DFT results

Rh + Cd system (two neutral atoms in free space), lowest electronic state found, classical scattering by the repulsive part of the potential, by centre-of-mass energy by scalar-relativistic CCSD(T) (remark: not checked against measurements) => momentum transfer cross-section σ_mt at a collision energy of 100 eV 5.18 Å², momentum transfer cross-section σ_mt at a collision energy of 300 eV 3.31 Å²